DFT results

## Ta(110) (clean surface), surface Ta atom (bonded to 10 Ta, and to Ru of the adsorbate; 0.1 Å below the adsorbate-free surface's top heavy atom) beside reacted RuO4 (split into ORu (on Ta) and 3 × O (on Ta)), coverage 0.81 per nm²
r2SCAN on r2SCAN+rVV10 geometries results
remark: other products may be lower
ground-state Bader charge of Ta: 0.18 e
Bader charge of Ta with the core hole (hole charge included): -0.55 e